Simulation summary

r2SCAN meta-GGA predicts that a cadmium dopant on an aluminum site in tetragonal Ba$_3$AlO$_5$ (No. 140) (1 out of 8) has a density of states within about 0.4 eV of the Fermi level of 0.840 states/eV per atom.
mTASK gives trigonal RbNaTeBr$_6$ (No. 149) a computed widest gap near the Fermi level of 3.502 eV and a computed gap between filled and empty levels of 3.502 eV.
r2SCAN meta-GGA gives hexagonal SrAl$_2$ (11$\bar{2}$0) (No. 191) (thickness t = 6.9 Å) (remark: doubtful: it includes the strain energy of another functional's geometry) a surface energy of 1.05 J/m².
DFT (PBEsol) gives a slab cut parallel to the (110) plane of YMnAu$_4$ (approximately 8 Å thick, with Ag on the outermost Au sites) (remark: doubtful) a spin polarisation near the Fermi level of -18.95 %.
DFT (PBEsol) predicts that the neutral tungsten vacancy in orthorhombic YWN$_3$ (No. 63) (30-atom host supercell) (remark: doubtful: the moment doesn't fit the electron count, so bands are partly filled on this k-mesh) has a net spin moment of the cell of 5.494 μB and a largest spin moment on one atom of 1.241 μB.
DFT (PBEsol) predicts that Sr3Zn2Sn4 (C2/m) has an elastic Debye temperature of 229.8 K.
r2SCAN+D3(BJ) gives trigonal Hf$_3$ZrSe$_3$Te$_5$ (No. 156) a lattice constant a of 3.896 Å and a lattice constant c of 26.29 Å.
r2SCAN+SOC gives a carbon dopant on a nitrogen site (site 4 of 4) in monoclinic Hf$_5$TiN$_6$ (No. 10) (1 out of 12) a density of states within about 0.4 eV of the Fermi level of 0.319 states/eV per atom.
r2SCAN meta-GGA gives tetragonal Nb$_4$AlB (101) (No. 124) (thickness t = 7.7 Å) a computed band gap of 0.00 eV.
r2SCAN meta-GGA gives CaAg2Si2 (Fmmm) a volume of 19.0 Å³ per atom.
r2SCAN meta-GGA gives rhombohedral V$_2$Ta$_3$Nb$_2$C$_7$ (No. 160) a density of states within about 0.4 eV of the Fermi level of 0.382 states/eV per atom.
HSE06 hybrid DFT predicts that the neutral lanthanum vacancy in tetragonal LaPd$_4$Ag$_2$ (No. 139) (28-atom host supercell) has a density of states within about 0.4 eV of the Fermi level of 0.265 states/eV per atom.